Calculated properties

| Compound | Method | Remark | D_0 [eV] |
|---|---|---|---|
| gas-phase dissociation GeH3(iBu) → GeH2(iBu) + H | PBE0-D3(BJ)//ωB97X-D3(BJ) | not checked against measurements | 3.44 |